Computed values

formula, symmetry, case, method, remark, result
gaseous FCO, -, name: fluoroformyl radical, ωB97M-V without VV10//ωB97X-D3(BJ), -, electric dipole moment 0.75 D
"hexagonal MoSe2 (2H, P63/mmc) with 12.5% Nb occupancy of the Mo site (2.0×10²¹ Nb atoms/cm³)", -, "bulk layered crystal, periodic array of neutral dopants, at the undoped r2SCAN+rVV10 lattice, site symmetry -6m2", r2SCAN+rVV10, not checked against measurements, mean nearest-neighbour distance of niobium 2.559 Å; magnitude of the Nb off-centring from the lattice site 0.00 Å; mean bond distance between the atom to be replaced and its first neighbours in the perfect host crystal 2.530 Å
a-Si3N4 with 4.3 NH2/nm² and 4.3 NH/nm², -, "inhibitor layer of isopropanol (bound by iPrOH → C3H7O* + H*, opening a bond of the surface), 1.16 nm² cell", optB88-vdW//r2SCAN+rVV10, r2SCAN+rVV10 missed its lab check on layers' densities and losses; one patch of a glass that a learned potential made; sensitive to the site; the slab has a lower form; this layer may not form, differential reaction energy per molecule between coverages of 0 and 0.9 nm⁻² -1.87 eV
N adlayer on the Rh(211) surface, -, 1.07 nm² cell, RPBE//rev-vdW-DF2, the surface itself rearranges; at best metastable in rev-vdW-DF2, "mean formation energy per adsorbate at 16.9 per nm², against N2(g) 1.01 eV"
o-hafnium dioxide, "Pca21, no. 29", "aluminum–silicon defect pair (Al_Hf–Si_Hf), charge -3, C1 symmetry, local vibrational mode: the 2nd highest of 2", DFT (r2SCAN), "its lab check passed, but had no case like this; may lie within the host's longitudinal optical band", change in harmonic wavenumber when the defect's silicon-28 atom is replaced by silicon-30 -3.8 1/cm
the reaction OC(O)CC(O)CF2O* → OC(O)CC(O)CFO* + F* on Cu(111), -, -, RPBE//rev-vdW-DF2, -, transition-state energy relative to the adsorbed reactant 0.16 eV
SiH2F2* → SiHF2* + H* on the (011) surface of PtSi, -, -, non-spin-polarized r2SCAN+rVV10//rev-vdW-DF2 in VASP, the same calculation in rev-vdW-DF2 missed its lab check; these minima needn't be the lowest, forward barrier height from the neighboring reactant-side minimum to the saddle point 0.225 eV; reverse activation energy relative to the adjacent product-side local minimum 1.821 eV
ruthenium metal, "P63/mmc, no. 194", substitutional molybdenum atom, optB86b-vdW on r2SCAN geometries, not checked against measurements, heat of solution of Mo from bulk molybdenum -0.26 eV
"Si(100)-(2×1), with one Cl on each dimer atom", -, "reaction Cl* + PH2(tBu) → PH(tBu)* + HCl (PH2(tBu) = (tert-butyl)phosphine), 1.18 nm² cell", r2SCAN+rVV10, the saddle may be that of another motion, H–Cl separation at the saddle point for the bond that forms 1.38 Å; P–Si separation at the saddle point for the bond that forms 2.26 Å; dTS(Cl–Si) of the bond cleaved in the reaction 4.56 Å; dTS(H–P) of the bond cleaved in the reaction 1.89 Å; TS imaginary frequency (lower bound) 46 1/cm; zero-point correction to the TS energy referenced to the separated reactants 0.00 eV
CH overlayer on δ-Ni2Si(100) with Ni termination (Miller indices for b < a < c), -, 1.05 nm² cell, rev-vdW-DF2, -, "φ (coverage 7.6 nm⁻²) 4.24 eV; q_Bader per adsorbate (average, 7.6 nm⁻²) -1.14 e"
alpha-Al2O3, R-3c, "C on Al's site next to Ga on Al's site, charge +1", DFT (r2SCAN), such values missed their lab check, initial-state O 1s core-level shift ΔEB with respect to the perfect crystal for the atom at 4.1 Å from the defect centre 0.56 eV
interstitial H in amorphous In-Ga-Zn oxide (In:Ga:Zn = 2:1:3), -, "162-atom sample no. 7, Fermi level at the conduction band minimum, against ½H2", hybrid DFT (HSE06), a learned potential made the glass; not checked against measurements; includes a lasting rearrangement of the glass, "formation energy at the energetically preferred site for a hydroxyl beside a pair of trapped electrons, net charge -1 -0.66 eV"
Cl loss from CH3Cl* to give CH3* and Cl* on the Si-terminated (10-11) facet of hexagonal-phase MoSi2, -, -, harmonic transition-state theory on RPBE//rev-vdW-DF2, -, "lg(k_rev/s⁻¹) at 300 °C, site-normalised, unit coverages -10.9; log10 of the fraction of gas-phase collisions with the surface that lead to reaction at 300 °C -14.4"
5-layer stack of InSe in AbbA CaaC AbbA CaaC AbbA stacking, -, "sites lettered from the bottom, anions in capitals", r2SCAN+rVV10, not checked against measurements, "ΔV (electrostatic potential averaged over atomic sites, layer 5 − layer 4, counted from the bottom) -16.2 mV; net electron transfer from layer 4 to the overlying layer 5 0.45 ×10¹² cm⁻²"
4-layer stack of BN in Ab Ca Ab Ba stacking, -, "sites lettered from the bottom, anions in capitals", rev-vdW-DF2, not checked against measurements, valence band edge Ev relative to the vacuum above the top surface -5.947 eV; E_CBM − E_vac (top side) -1.722 eV
oxygen vacancy near the a-Al2O3/a-InGaZn4O7 interface, -, "4.1 Å into the amorphous Al2O3 from interface 1, at a site bonded to 3 Al", HISS, one site in one model; shallow levels aren't counted; the defect moves or rebonds away from this site; a lower structure may be missing, Fermi-level-independent charge state in the band gap of amorphous InGaZn4O7 2 e
non-crystalline SiO2 with 4.1 surface OH groups per square nanometer, -, "reaction [C2H3O2]* + Mo(C6H6)2 → [C2H3O2]Mo(C6H6)* + C6H6 at a full inhibitor layer of acetic acid (bound by AcOH + OH* → C2H3O2* + H2O; 3.4 per nm²), 1.45 nm² cell, gas at 10 Pa", transition-state theory on r2SCAN+rVV10, "not checked against measurements; a structure isn't fully relaxed; from a constrained structure, not a true saddle; one patch of a glass that a learned potential made; the slab has a lower form; with estimated vibrations", "base-10 logarithm of the reactive sticking coefficient, 250 °C -17.9"
amorphous InGaZnO4, -, "O atom (bonded to 2 In and 2 Zn at 1.96 to 2.42 Å), defect-free, quenched sample 3", DFT (r2SCAN), such values missed their lab check; a learned potential made the glass, C_Q (e²qQ/h) of ¹⁷O 3.11 MHz; EFG asymmetry parameter η 0.24
(001)-oriented SrRuO3/P4mm-BaTiO3/SrRuO3 heterostructure with RuO2-terminated electrodes under short-circuit boundary conditions, -, "17 cation planes thick, ending in BaO, cubic perovskite SrRuO3 strained to fit the film, abrupt single-domain model, with Pb in place of all the outermost cations at its top interface", r2SCAN+rVV10, "not checked against measurements; sensitive to spin; a band edge is near the Fermi level in r2SCAN+rVV10, so carriers may spill into the film", shift in the average of the top and bottom electron barriers on switching the polarization from down to up 0.13 eV
amorphous indium gallium zinc oxide with an atomic ratio of In:Ga:Zn = 1:4:1, -, "O atom (neighbours Ga at 1.83 Å (which has 3 O), Ga at 1.86 Å (4 O), Zn at 1.99 Å (4 O); 2.99 Å from the defect) at an O vacancy (charge +1; the missing O was bonded to 3 Ga; nearest metals Ga at 1.8 Å, Ga at 2.4 Å, Ga at 2.8 Å, Ga at 2.9 Å and Ga at 3.1 Å)", DFT (r2SCAN), not checked against measurements; a learned potential made the glass; this form is never the stable one in HSE06, Fermi contact coupling A_iso of ¹⁷O -48.4 MHz; principal value of A(¹⁷O) with the smallest magnitude -36.5 MHz; principal ¹⁷O hyperfine coupling constant of intermediate magnitude -37.3 MHz; largest-magnitude principal value of the ¹⁷O hyperfine tensor -71.4 MHz
"W (110), bare", -, "bis(cyclopentadienyl)dimethylhafnium adsorbed on a full inhibitor layer of (dimethylamino)trimethylsilane (bound by SiMe3(NMe2) → SiC5H14N* + ½ H2; 2.0 per nm²), less one molecule per cell,, 1.48 nm² cell", r2SCAN+rVV10, -, "shortest adsorbate–surface C–W distance (C of the adsorbate, W of the surface) 2.15 Å; z(Hf, precursor) − z(top heavy atom, undisturbed layer) -0.5 Å; Bader net charge of the adsorbate -1.17 e"
t-phase HfO2 (space group P42/nmc) with 6.25 cation% In and 6.25 cation% Nb, -, "stress-free, one quasi-random Hf28In2Nb2O64 cell", r2SCAN+rVV10, "not checked against measurements; the tetragonal cell is distorted, and is tetragonal only on average", bulk modulus (Voigt–Reuss–Hill average) 204 GPa; GH 62 GPa
F_O in amorphous In-Zn oxide (In:Zn = 2:1), -, "at an O site originally bonded to In at 2.13 Å, In at 2.17 Å, In at 2.18 Å, In at 2.24 Å", DFT (r2SCAN), a learned potential made the glass; not checked against measurements; one site in one model, "ΔE_rxn of O vacancy filling (½F2 reference, charge +2 → +1, EF = EC, negative when favored) -3.41 eV"
gaseous Si(iBu)F2, -, name: difluoro(isobutyl)silicon, ωB97M-V//ωB97X-D3(BJ), not checked against measurements, vertical ionisation energy (VIE) 8.30 eV; IP_ad 6.89 eV; vertical electron affinity EA_v 1.01 eV; first VDE of the corresponding monoanion 2.29 eV